crystal; space group; theory; result
Ti6AlInO2; #38; r²SCAN; average nearest-neighbor distance around Al (CN = 11) 2.832 angstrom
Fe2Cu4AlIn7; C2; r²SCAN; "average nearest-neighbor distance around Al (CN = 11) 2.822 angstrom; average nearest-neighbor distance around In (CN = 11) 2.934 angstrom"